Calculated properties

When vacancy-mediated diffusion of substitutional Ni paired with a vacancy on the Al sublattice along the Σ3 (111)[11̄0] symmetric tilt boundary of CsCl-type IrAl is calculated with r²SCAN (remark: not checked against measurements), the energy of the defect at the boundary minus that of the same defect in bulk IrAl is 2.53 eV.

When diffusion of the Al self-interstitial along the coincidence interface of IrAl(110) with O-terminated α-quartz SiO2(0001) (matched at 10:6 surface cells, rotated by 0°, SiO2 strained by 1.4% and -0.6%) is calculated with PBEsol (remark: the same calculation in r2SCAN missed its lab check; an idealized interface), the energy of the defect at the boundary minus that of the same defect in bulk IrAl is -10.18 eV.